DFT results

Al4As3In3P4 (space group R3m, No. 160), at 4 GPa
functional: r²SCAN+D4
computed E_g: 1.06 eV

BiSBr (bismuth sulfobromide) (space group P21/m, No. 11), -0.8% biaxial strain in the (100) plane
functional: HSE06+D3
computed E_g: 2.17 eV
measured: unstrained BiSBr (SbSI type, Pnma): band gap = 1.88 eV

CaGe4O9 (space group C2, No. 5), +1% biaxial strain in the (010) plane, other dimensions held
functional: DFT-HSE06
computed E_g: 5.03 eV

scandium indium gallium nitride (Sc3InGaN5) (space group Imm2, No. 44)
functional: r²SCAN+SOC
computed E_g: 1.55 eV

Ga2PSb (space group R3m, No. 160), -2.4% uniaxial strain along [0001]
functional: r²SCAN+SOC
computed E_g: 0.00 eV

LaNiAgGa intermetallic (space group R3m, No. 160)
functional: DFT-PBEsol
computed E_g: 0.00 eV

AlAs2B (space group P-4m2, No. 115), +1% biaxial strain in the (001) plane
functional: TM
computed E_g: 0.68 eV

MgGa2GeO6 (space group R3), on the lattice of MgGa2SnO6
functional: DFT-HSE06
computed E_g: 4.15 eV

bismuth telluride (Bi2Te5) (space group Fdd2, No. 43)
functional: DFT-HSE06
computed E_g: 0.65 eV

Cu2SiS2Te (space group Imm2), at 8 GPa
functional: DFT-HSE06
computed E_g: 1.59 eV

GaPO2Se2 (space group P1)
functional: DFT-HSE06
computed E_g: 3.39 eV

MgZn7S5Se3 (space group P3m1)
functional: DSH
computed E_g: 3.27 eV